{"formula": "amorphous-phase As2Se3", "case": "reaction As-Se + HCl → As-Cl + H-Se of one molecule with one As-Se bond, one typical bond, r = 2.42 Å, θ(As–Se–As) = 100°, nearest neighbors of attacked As: 3 Se, of leaving Se: 2 As", "xc": "PBE0-D3(BJ) on r2SCAN+rVV10 geometries", "remark": "the same calculation in r2SCAN+rVV10 missed its lab check on reaction energies; a learned potential made the glass", "reaction energy (from the free gas and the empty glass, negative if favourable) [eV]": 0.18}
{"formula": "theta-Al2O3", "case": "interstitial In (In_i), lowest-energy state along the hop path", "xc": "GGA-PBEsol", "remark": "a rival form or path lies close; not checked against measurements", "lowest principal value of the elastic dipole (positive if it expands the crystal) (charge +1, Fermi level at the valence band top) [eV]": 27.6, "middle principal value of the elastic dipole (positive if it expands the crystal) (charge +1, Fermi level at the valence band top) [eV]": 27.7, "highest principal value of the elastic dipole (positive if it expands the crystal) (charge +1, Fermi level at the valence band top) [eV]": 46.9}